Calculated properties

a free-standing (101) film of 8 cation layers cut from polar orthorhombic (Pca21) ZrO2, polar axis c, with 1 × (O replaced by N on the positive face and H⁺ added on the negative face) per 37 Å² cell by r2SCAN+rVV10 (remark: not checked against measurements) -> mean bond length of N bound to 4 cations (inside the film) 2.11 Å, mean Bader charge of N bound to 4 cations (inside the film) -1.61 e
the reaction CoCp(CO)2* → Co(cyclo[CCHCHCHCH])(CO)2* + H* on Si-terminated CoSi2(111) by RPBE//rev-vdW-DF2 -> activation barrier from the adsorbed reactant 1.02 eV, energy of the transition state relative to the gas-phase reactant 1.07 eV
a free-standing (0001) film of 6 cation layers cut from α (corundum, R-3c) Ga2O3, indexed on a 5.0 × 5.0 × 13.4 Å cell, with 1 H2O taken up on each face per 22 Å² cell by r2SCAN+rVV10 (remark: not checked against measurements) -> effective coordination number in cation layer 1 (counted from the surface, mean of both faces) 4.8, effective coordination number in cation layer 2 (counted from the surface, mean of both faces) 5.7, effective coordination number in cation layer 3 (counted from the surface, mean of both faces) 5.7
orthorhombic Ca1 Cd2 (space group Imma, no. 74), r2SCAN structure, axes a < b < c by LAK + Boltzmann transport with a constant relaxation time (remark: the same calculation in r2SCAN missed its lab check on Hall coefficients for a constant mean free path; a component's sign depends on the scattering that is assumed) -> ordinary weak-field Hall coefficient at 295 K (negative if electron-like) (field along a) -0.118 ×10⁻¹⁰ m³/C, ordinary weak-field Hall coefficient at 295 K (negative if electron-like) (field along b) 2.44 ×10⁻¹⁰ m³/C, ordinary weak-field Hall coefficient at 295 K (negative if electron-like) (field along c) 0.680 ×10⁻¹⁰ m³/C, ordinary weak-field Hall coefficient at 295 K (negative if electron-like) (averaged over directions) 1.00 ×10⁻¹⁰ m³/C
amorphous InZnO_x (In/Zn = 1/2), In atom (bonded to 5 O; 3.25 Å from the defect) at interstitial H (charge -1; as H on metal; nearest metals Zn at 1.6 Å, In at 2.0 Å, Zn at 2.3 Å, Zn at 2.8 Å and In at 3.3 Å) by HSE06 on r2SCAN geometries (remark: such values missed their lab check, which had only other elements; a learned potential made the glass; usually not the lowest form at this charge) -> quadrupole coupling C_Q of ¹¹⁵In 182 MHz
gaseous Pd(allyl), name: (allyl)palladium by r2SCAN-D4//ωB97X-D3(BJ) (remark: not checked against measurements; lacks the spin-orbit correction) -> vertical electron affinity 0.45 eV
amorphous InGaO_x (In/Ga = 3/1), In atom (bonded to 6 O and 1 H; to 6 O without the defect; 1.91 Å from the defect) at interstitial H (charge -1; as H on metal; nearest metals In at 1.8 Å, In at 1.9 Å, Ga at 2.8 Å, Ga at 3.0 Å and Ga at 3.7 Å) by HSE06 on r2SCAN geometries (remark: such values missed their lab check, which had only other elements; a learned potential made the glass; usually not the lowest form at this charge) -> quadrupole coupling C_Q of ¹¹⁵In 145 MHz
Mg at the Σ11 (332)[1-10] symmetric tilt grain boundary in bcc Mo, substituting for Mo, 4.3 solute atoms per nm² by r2SCAN meta-GGA (remark: the solute changed the boundary's structure) -> shortest Mg-Mo distance 2.76 Å, Bader charge of the Mg solute 1.56 e, expansion normal to the boundary, relative to the clean one 0.06 Å
an isolated pair of neutral Al and Sn atoms, lowest electronic state found, relative to the separate atoms by scalar-relativistic PBE0 (remark: not checked against measurements) -> interaction energy (0.6 Å apart) 713.1 eV, interaction energy (0.7 Å apart) 443.4 eV, interaction energy (0.8 Å apart) 277.1 eV, interaction energy (0.9 Å apart) 171.3 eV, interaction energy (1 Å apart) 108.1 eV, interaction energy (1.1 Å apart) 69.99 eV
amorphous InGaO_x (In/Ga = 1/5), O atom (bonded to 4 Ga; 2.81 Å from the defect) at interstitial H (charge -1; as a hydroxyl; nearest metals Ga at 2.4 Å, Ga at 2.4 Å, In at 2.5 Å, In at 2.6 Å and Ga at 3.0 Å) by HSE06 on r2SCAN geometries (remark: such values missed their lab check; a learned potential made the glass; metals trap two of the electrons, and in HSE06 such forms are almost never as stable as charge +1) -> quadrupole coupling C_Q of ¹⁷O -3.37 MHz
SiC (space group P63mc), B on C's site at the stacking fault (4,1) on (0001), 4H polytype, Zhdanov numbers counted towards the Si face, charge -1 by HSE06 on r2SCAN geometries (VASP) (remark: not checked against measurements; uncertain by about 0.005 eV from the potential step across the fault) -> segregation energy (on the site nearest the fault plane, negative if bound, from the bulk's cubic site, from the side of the polar fault on which the guest's energy is lower) 0.031 eV, segregation energy (on the lowest site near the fault, negative if bound, from the bulk's cubic site, from the side of the polar fault on which the guest's energy is lower) -0.063 eV
one extra H2O molecule (intact or dissociated into two OH groups) in amorphous In-Ga-Zn-O (In:Ga:Zn = 4:1:1), at a site beside a void where it rests at charge 0 as two hydroxyls, with O bonded to In at 2.29 Å, In at 2.30 Å, In at 2.36 Å, and O bonded to In at 2.16 Å, In at 2.26 Å, In at 2.29 Å, Fermi level at the conduction band minimum, against water vapour by r2SCAN meta-GGA (remark: a learned potential made the glass; not checked against measurements, and a related check on crystals missed; without dispersion; one site in one model; includes a lasting rearrangement of the glass) -> formation energy (charge 0) -1.30 eV
amorphous SiO2 with 4.1 OH per nm², reaction O-H* + Ru(chd)(CO)3 → O-Ru(CO)3(chd·H)* (Ru(chd)(CO)3 = tricarbonyl(1,3-cyclohexadiene)ruthenium), 1.45 nm² cell, gas at 10 Pa by transition-state theory on rev-vdW-DF2//r2SCAN+rVV10 (remark: this method missed its lab check on sticking probabilities; an approximate top, which may be no true saddle; one patch of a glass that a learned potential made; the slab has a lower form) -> Arrhenius activation energy of the reaction from the adsorbed state (250 °C) 0.66 eV, log10 of the rate constant of the reaction from the adsorbed state in s⁻¹ (250 °C) 7.1, log10 of the reverse rate constant in s⁻¹ (250 °C) 10.2, log10 of the forward rate per site in s⁻¹, ignoring the reverse reaction (250 °C) -1.1
MoBr4 adsorbed on the Mo/N-terminated (001) surface of β-Mo2N by detailed balance with unit sticking on optB88-vdW//rev-vdW-DF2 (remark: the same calculation in rev-vdW-DF2 missed its lab check on binding energies) -> log10 of the desorption rate constant in s⁻¹ (200 °C) -46.3, log10 of the desorption rate constant in s⁻¹ (300 °C) -34.9, log10 of the desorption rate constant in s⁻¹ (400 °C) -27.0
Ru(0001) (clean surface), Cl atom (in Cl3MoO; bonded to Mo, and to Ru of the surface) of the adsorbed product of the step MoOCl4 → MoOCl3* + Cl*, coverage 0.99 per nm² by RPBE ΔSCF on r2SCAN+rVV10 geometries (remark: not checked against measurements; the product may have lower forms) -> core-level Cl 2p3/2 binding-energy shift (relative to Cl bonded to Mo in gaseous MoOCl4, after adding the adsorbate-free surface's work function) -1.85 eV
MoOCl⁻ formation by electron attachment to gas-phase Mo(O)HCl with loss of a neutral hydrogen atom by ωB97M-V//ωB97X-D3(BJ) (remark: not checked against measurements; a ground state's spin is unsure) -> thermochemical threshold energy at 0 K 1.41 eV
CHNH2 adsorbed on CsCl-type RuSi(110) with Ru/Si termination by rev-vdW-DF2 -> net Bader charge on the adsorbate 0.08 e, work function change on adsorption (one adsorbate per 0.97 nm²) -1.15 eV, highest harmonic wavenumber of the adsorbate 3480 cm-1
tetragonal Pt8 Ti1 (space group I4/mmm, no. 139), (100) top surface, current along [001], single crystal with fully diffuse surfaces by r2SCAN + a Boltzmann size-effect model (remark: not checked against measurements; its bulk resistivity comes from a calculation that missed its lab check) -> square-wire resistivity at 295 K (5 nm wide) 26.5 μΩ cm, square-wire resistivity at 295 K (10 nm wide) 19.2 μΩ cm, square-wire resistivity at 295 K (20 nm wide) 15.2 μΩ cm
isolated system of one neutral helium atom and one neutral cadmium atom, lowest electronic state found, positive if the Cd end is positive by scalar-relativistic r2SCAN -> dipole moment (0.7 Å apart) -2.84 D, dipole moment (0.8 Å apart) -3.80 D, dipole moment (0.9 Å apart) -4.46 D, dipole moment (1 Å apart) -4.64 D, dipole moment (1.1 Å apart) -4.51 D, dipole moment (1.2 Å apart) -4.25 D
amorphous In-Ga-Zn-O (In:Ga:Zn = 4:2:3), Zn atom (bonded to 4 O; 3.38 Å from the defect) at interstitial H (charge -1; as a hydroxyl; nearest metals Zn at 2.4 Å, Ga at 2.5 Å, Zn at 3.0 Å, In at 3.2 Å and Ga at 3.3 Å) by LAK on r2SCAN geometries (remark: such values missed their lab check; a learned potential made the glass; it may ionize in a larger cell; metals trap two of the electrons, and in HSE06 such forms are almost never as stable as charge +1; includes a lasting rearrangement of the glass) -> quadrupole coupling C_Q of ⁶⁷Zn 15.7 MHz
cyclo[CCH(O)CH2CH2CCHCH2CH2]_ads → cyclo[CCH(O)CH2CH2CCHCH2CH]_ads + H_ads at the rhodium (211) surface by optB88-vdW//rev-vdW-DF2 (remark: not checked against measurements) -> reaction energy (each species adsorbed separately) -0.49 eV
α-Al2O3 (space group R-3c), Mg on Al's site, in its lowest form at each charge by r2SCAN meta-GGA (remark: not checked against measurements) -> lowest principal value of the elastic dipole (positive if it expands the crystal) (charge -1, Fermi level at the valence band top) 1.0 eV, middle principal value of the elastic dipole (positive if it expands the crystal) (charge -1, Fermi level at the valence band top) 10.5 eV, highest principal value of the elastic dipole (positive if it expands the crystal) (charge -1, Fermi level at the valence band top) 10.5 eV
orthorhombic Ru2 Si1 (space group Pnma, no. 62), Ru_Si-V_Si pair by DFT (PBEsol) (remark: the same calculation in r2SCAN missed its lab check on diffusion in compounds; its lowest form is Ru vacancy plus 2 × Ru on Si's site; a lower path may exist) -> migration barrier (along a) 3.89 eV, activation energy of diffusion, formation plus migration (along a, stoichiometric crystal at 300 °C) 7.17 eV, migration barrier counted from the lowest metastable state on its path (along a) 3.64 eV, saddle-point energy relative to the unreconstructed defect (along a) 3.31 eV, migration barrier (along b) 3.75 eV, activation energy of diffusion, formation plus migration (along b, stoichiometric crystal at 300 °C) 7.03 eV
Th at the Σ9 (221)[1-10] symmetric tilt grain boundary in fcc Ir, one solute atom per 0.89 nm² by r2SCAN meta-GGA (remark: this method missed its lab check) -> segregation energy from a substitutional site in bulk Ir (negative if bound) (most stable site) -2.37 eV
isolated system of one neutral palladium atom and one neutral silver atom, lowest electronic state found, spin-unrestricted by scalar-relativistic r2SCAN (remark: spin-contaminated, so the true ground state's may differ) -> net number of unpaired spins (1.2 Å apart) 1
octafluorocyclobutane adsorbed on bare cubic TaN(100), distorted, coverage 0.65 per nm², reacted: split into C4F6 (on Ta) and 2 × F (on Ta), 2 C-F bonds opened by r2SCAN+rVV10 (remark: the thin slab distorts; the surface is metastable, as it has a lower form) -> net Bader charge on the adsorbate's original atoms -1.46 e, work function change on adsorption 0.04 eV
CH2C(N)CH2O* dissociation to CH2C(N)CHO* + H* at the (111) surface of copper by optB88-vdW//rev-vdW-DF2 (remark: the same calculation in rev-vdW-DF2 missed its lab check) -> activation barrier from the adsorbed reactant 1.03 eV
Ca-substituted polar orthorhombic Hf0.5Zr0.5O2 with Ca on 6.25% of cation sites and 3.12% of the O sites vacant to compensate it, (111) film at 0% biaxial strain, one quasi-random Hf15Zr15Ca2O62 cell by r2SCAN+rVV10 (remark: not checked against measurements) -> computed band gap (counting any defect levels) 3.95 eV
low-density amorphous structure of InGaZnO4 at 5.53 grams per cubic centimetre, O atom (bonded to 2 Ga and 1 Zn; 3.73 Å from the defect) at interstitial H (charge -1; as a hydroxyl; nearest metals Ga at 2.2 Å, Zn at 2.4 Å, In at 2.7 Å, Ga at 2.8 Å and Zn at 2.9 Å) by LAK on r2SCAN geometries (remark: such values missed their lab check; a learned potential made the glass; metals trap two of the electrons, and in HSE06 such forms are almost never as stable as charge +1; includes a lasting rearrangement of the glass) -> quadrupole coupling C_Q of ¹⁷O 4.62 MHz
amorphous In-Ga-Zn-O (In:Ga:Zn = 2:1:2), Zn atom (bonded to 4 O; to 5 O without the defect; 2.23 Å from the defect) at an O vacancy (charge 0; the missing O was bonded to 2 In and 2 Zn; nearest metals Zn at 1.8 Å, In at 1.9 Å, Zn at 2.2 Å, In at 2.5 Å and In at 2.9 Å) by r2SCAN meta-GGA (remark: not checked against measurements; a learned potential made the glass; it may ionize in a larger cell; with the core hole its sign may differ) -> initial-state Zn 1s binding-energy shift (relative to its element's mean in the defect-free film) 0.27 eV, initial-state Zn 1s binding-energy shift (relative to the same atom without the defect) 0.52 eV
monoclinic HfO2, space group P21/c, with La on 6.25% and W on 3.12% of cation sites, stress-free, one quasi-random Hf29La2WO64 cell by DFT-LDA (remark: not checked against measurements) -> shortest edge of the pseudocubic cell 5.086 Å, middle edge of the pseudocubic cell 5.175 Å, longest edge of the pseudocubic cell 5.235 Å
gas-phase dissociative ionization e⁻ + SiMe2(tBu) → SiMe(tBu)⁺ + CH3 + 2 e⁻ by ωB97M-V//ωB97X-D3(BJ) (remark: not checked against measurements) -> thermochemical threshold energy at 0 K 10.04 eV